Crystal & Case & Functional & Remark & Result \\
\hline
the reaction Ti(NH)I4* → TiI4* + NH* on N/Ti-terminated TiN(100) & - & rev-vdW-DF2 & this method missed its lab check; the saddle has no imaginary mode on a rigid slab; the top lies below the separated reactants or products & activation barrier relative to the adsorbed reactant 2.09 eV \\
the reaction Rh(cyclo[CCH2CH2CHCHCH2CH2CH])(acac)* → Rh(acac)* + cyclo[CCH2CH2CHCHCH2CH2CH]* on Rh(211) & acac: acetylacetonate & RPBE//rev-vdW-DF2 & the barrier may be far too high, as the path may not begin at the reactant's lowest pose; DFT didn't follow the whole path & activation barrier relative to the adsorbed reactant 0.29 eV \\
loss of one H atom from adsorbed SiHBr to the Mo(321) surface, leaving SiBr* and H* & - & RPBE//rev-vdW-DF2 & the path may rise further; only an estimate, as no saddle converged; the top lies below the separated reactants or products & activation barrier relative to the adsorbed reactant 0.02 eV \\
dissociation of adsorbed OSiO into adsorbed SiO and an adsorbed O atom on Al-terminated γ-TiAl(110) & - & rev-vdW-DF2 & this method missed its lab check & activation barrier relative to the adsorbed reactant 0.33 eV \\
reaction EtCpH* → (EtCp)* + H* on Si-terminated IrSi(011) (axes b < a < c) & EtCpH: 1-ethylcyclopentadiene & rev-vdW-DF2 & this method missed its lab check & activation barrier relative to the adsorbed reactant 0.74 eV; energy of the activated complex relative to the reactant in the gas phase -1.25 eV \\
H elimination from cyclo[CH$_{2}$CHCHCHCHCH]* to give C$_{6}$H$_{6}$* and H* on the (211) facet of Ir & - & RPBE//rev-vdW-DF2 & - & activation barrier relative to the adsorbed reactant 0.70 eV \\
SiClI* → SiCl* + I* on Ni/Si-terminated NiSi(111) & - & optB88-vdW//rev-vdW-DF2 & the same calculation in rev-vdW-DF2 missed its lab check; the surface itself rearranges; a bond is so stretched that an adsorbate may be little more than its pieces; the saddle has no imaginary mode on a rigid slab; the barrier may be too low, as DFT didn't follow the whole path & activation barrier relative to the adsorbed reactant 0.04 eV \\
cleavage of a bond to H in SiHN(C(CH$_{3}$)(NCH$_{3}$))(CH$_{3}$)* forming SiN(C(CH$_{3}$)(NCH$_{3}$))(CH$_{3}$)* and H* on ruthenium (10-15) & - & RPBE//rev-vdW-DF2 & - & activation barrier relative to the adsorbed reactant 0.02 eV \\
elementary step CCHCCHC* + * → CCHC* + CHC* on Ni(111) & - & optB88-vdW//rev-vdW-DF2 & the same calculation in rev-vdW-DF2 missed its lab check & activation barrier relative to the adsorbed reactant 1.48 eV \\
the reaction hfac* → CF3C(O)CC(CF3)O* + H* on Cu(111) & hfac: hexafluoroacetylacetonate & r²SCAN+rVV10//rev-vdW-DF2 & the same calculation in rev-vdW-DF2 missed its lab check & activation barrier relative to the adsorbed reactant 1.15 eV \\
the reaction MoCl4* → MoCl3* + Cl* on Mo/N-terminated β-Mo2N(001) & - & optB88-vdW//rev-vdW-DF2 & the same calculation in rev-vdW-DF2 missed its lab check; it probably has a faster way to split & activation barrier relative to the adsorbed reactant 0.65 eV; energy of the activated complex relative to the reactant in the gas phase -5.35 eV \\
reaction CH$_{2}$NH$_{2}$* → CH$_{2}$* + NH$_{2}$* on Si-terminated PtSi(011) (axes b < a < c) & - & r²SCAN+rVV10//rev-vdW-DF2 & the same calculation in rev-vdW-DF2 missed its lab check & activation barrier relative to the adsorbed reactant 0.76 eV \\